First-principles data

1. PF₃/hydroxylated α-Al₂O₃(0001), bridging OH density 15.3 nm⁻², undissociated, 0.73 molecules/nm²: rev-vdW-DF2//r2SCAN+rVV10 (remark: not checked against measurements) adsorption energy (negative if bound) -0.41 eV
2. fluorine adatom on amorphous SiO₂ with a surface OH density of 4.1 per nm², adsorbate loading of 0.69 per nm²: rev-vdW-DF2//r2SCAN+rVV10 (remark: the same calculation in r2SCAN+rVV10 missed its lab check; one small patch, and a learned potential made the glass; the surface is metastable, as it has a lower form; a bond of the surface opens) adsorption energy (negative if bound) -2.09 eV, adsorption energy (against half a free F2 molecule) -0.91 eV